DFT results

With DFT-HSE06, we obtain for mercury replacing lithium in tetragonal Li₂TlAsS₄ in I4̄2m, #121 (substituted fraction x = 1/8) a calculated widest gap near the Fermi level of 1.576 eV and a calculated gap between filled and empty levels of 0.000 eV. With rVV10, we obtain for a two-dimensional structure of rhombohedral tin arsenide (SnAs) in R3m, #160 (thickness of 3 layers) a work function of 4.78 eV. Calculations on iodine replacing selenium (next to 6 Pb) in monoclinic Pb₃Sn₂S₃Se₂ in Cm, #8 (substituted fraction x = 1/6) with DFT-r2SCAN (remark: doubtful: the cells may differ in a second way, such as a distortion that only some of them made, so their differences needn't come from the stated change) yield a lattice constant a of 7.481 Å, a lattice constant b of 4.181 Å, a lattice constant c of 17.90 Å and a change in volume per atom of 3.335 %. With DFT-PBEsol, we obtain for rhombohedral selenium trioxide (SeO₃) in R3̄c, #167 (remark: doubtful) a hole mass (harmonic mean over directions) of 0.539 m_e. With DFT-PBEsol, we obtain for the (11-20) surface of SnGe3S2Se2 in R3m (9.8 Å film) an electron affinity of 4.09 eV. With r2SCAN+SOC, we obtain for strontium replacing barium in Ruddlesden-Popper barium orthostannate in I4/mmm, #139 (substituted fraction x = 1/10) (remark: doubtful: it includes the strain energy of another functional's geometry) a substitution energy of 0.03 eV. Calculations on rhombohedral Sr₂AuN (112̄0) in R3m, #160 (slab thickness = 7.6 Å) with vdW-DF3-opt2 (remark: doubtful: it includes the strain energy of another functional's geometry) yield a surface energy of 0.74 J/m2. With DFT-HSE06, we obtain for the (11-20) surface of CaLaPd4Ga2 in P-6m2 (6.5 Å film) a calculated band gap of 0.00 eV. Calculations on tetragonal Mg₃CdTa₂Pd₁₈ in I4mm, #107 with DFT-r2SCAN yield a density of 11.11 g/cm³, a mean distance to the nearest neighbour of 2.746 Å, a lattice constant a of 5.562 Å, a lattice constant c of 23.81 Å, a mean distance from Mg to its 12 nearest neighbours of 2.805 Å and a mean distance from Cd to its 12 nearest neighbours of 2.824 Å. Calculations on trigonal La₆AuAg₂ (101̄0) in P3̄m1, #164 (slab thickness = 9.4 Å) with DFT-PBEsol yield a surface energy of 0.89 J/m2. With DFT-PBEsol, we obtain for the (100) surface plane of monoclinic gold (Au) in C2/m, #12 (slab thickness = 8.9 Å) a surface energy of 1.13 J/m2. In experiments on Au (fcc, Fm-3m), the mean surface energy is 1.4 J/m² (solid surface tension). With DFT-r2SCAN, we obtain for a neutral zinc-on-platinum antisite in tetragonal Pt₂CuZn in P4/mmm, #123 (32 atoms/cell) a mean outward shift of the defect site's first shell of neighbours of -0.016 Å and a largest shift of a host atom of 0.085 Å. With v2-sregTM, we obtain for tetragonal CaMnIrGe₂ (100) in I4̄m2, #119 (slab thickness = 4.0 Å) a density of states within about 0.2 eV of the Fermi level of 0.644 states/eV per atom, a spin polarisation near the Fermi level of 1.02 % and a largest spin moment on one atom of 3.753 μB. With WC, we obtain for tungsten replacing chromium in tetragonal CaCrNiAs₂ in I4̄m2, #119 (substituted fraction x = 1/5) (remark: doubtful: it includes the strain energy of another functional's geometry) a substitution energy of 0.88 eV. Calculations on As substituting for P in a sheet of AgP2F12 (1 in 6) with DFT-PBEsol yield a work function of 9.34 eV. With DFT-PBEsol, we obtain for O substituting for S in Ag2In2STe3 in C2 (1 in 4) a substitution energy of -0.38 eV.